First-principles data

formula & symmetry & system & functional & result \\
\hline
Ta2WC3 & I4/mmm, #139 & - & optB88-vdW & density of states N(E) averaged over approximately EF ± 0.2 eV 0.388 states/eV per atom \\
SrZn2Ge2 & I4/mmm & -1% uniaxial strain along [100] & PBE & density of states N(E) averaged over approximately EF ± 0.2 eV 0.242 states/eV per atom \\
Zr2NS & P4/mmm, #123 & - & optB88-vdW & density of states N(E) averaged over approximately EF ± 0.2 eV 0.547 states/eV per atom; average electron speed at the Fermi level 7.845 10⁵ m/s \\
Zr3Nb3C4 & P3m1, #156 & at a pressure of 5 GPa & LDA (VWN) & density of states N(E) averaged over approximately EF ± 0.2 eV 0.517 states/eV per atom \\